DFT results

RbNaMg2P2 (space group P4mm) / r2SCAN+D4 / softest optical mode frequency at q = 0 (negative if unstable): 85.56 cm-1 / relative permittivity ε$_r$ (electronic contribution, averaged over directions): 5.665 / n$_∞$ (orientational average): 2.380
In$_2$Ga$_4$TeS$_3$Se$_2$ (space group Cm, No. 8) / rVV10 / incompressibility: 26 GPa
CsKIn$_2$O$_2$ (space group Cm, No. 8) / GGA-PBEsol (remark: without LO-TO splitting) / maximum zone-center phonon frequency (no LO-TO splitting): 378 cm-1
Pt$_3$Pd$_3$Ge$_2$Si (space group Amm2, No. 38) / HSE06 hybrid DFT (remark: doubtful: it includes the strain energy of another functional's geometry) / E$_{form}$: -0.72 eV atom⁻¹